Calculated properties

Calculations on a sheet of Sn2SSe3 with DFT (r2SCAN) (remark: doubtful: the cells may differ in a second way, such as a distortion that only some of them made, so their differences needn't come from the stated change) yield a mean in-plane Young's modulus of the sheet of 66.43 N/m.
Calculations on RuCo (R-3m) (+1.12% shear strain between [11-20] and [0001]) with DFT (PBEsol) (remark: not the ground state) yield a density of states within about 0.2 eV of the Fermi level of 1.379 states/eV per atom, a mean Fermi velocity of 4.054 10⁵ m/s, a spin polarisation near the Fermi level of -7.82 %, a largest spin moment on one atom of 0.918 μB, an energy relative to the unstrained cell of 0.718 meV/atom and a shear stress of 1.701 GPa.
With DFT (r2SCAN), we obtain for Zn2MnP2O9 (I4cm) a largest spin moment on one atom of 2.600 μB.
Calculations on Ca2SrTi3O9 (Amm2) (-3% uniaxial strain along [100]) with DFT (PBEsol) yield a mean electron mass of 0.68 m_e.
Calculations on Ir2PtPdSi4 (Pm) (-1.2% biaxial strain in the (001) plane) with PET-MAD-S 1.6 (machine-learned potential) yield an energy relative to the unstrained cell of 4.455 meV/atom and a mean in-plane stress, positive in tension of -4.175 GPa.
With DFT (PBEsol), we obtain for SbGaNAs (R3m) a density of states within about 0.2 eV of the Fermi level of 0.432 states/eV per atom and a mean Fermi velocity of 5.720 10⁵ m/s.
With AM05+U, we obtain for TiBiSc2O6 (R32) (at 6 GPa) (remark: doubtful) a density of states within about 0.2 eV of the Fermi level of 0.230 states/eV per atom and a spin polarisation near the Fermi level of 42.30 %.
With rev-vdW-DF2, we obtain for CrSeTe (P3m1) (+2.25% shear strain between [0001] and [11-20]) a theoretical band gap of 0.00 eV.